DFT results

We ran PBEsol ΔSCF on r2SCAN+rVV10 geometries on an O atom (in HMoO3; bonded to H and Mo; accepting an H bond from O, donating an H bond to O) of the adsorbed product of the step O-MoO2Cl* + H2O → O-MoO2(OH)* + HCl (earlier: MoO2Cl2 binds at O-H and loses Cl as HCl) on amorphous InGaZnO4 with 6.9 OH per nm² (coverage 0.86 per nm²) (remark: not checked against measurements; one small patch, and a learned potential made the glass; the surface is metastable, as it has a lower form; the product may have lower forms) and found that its ΔBE(O 1s) vs. O bonded to Mo in MoO2Cl2(g) is -2.02 eV.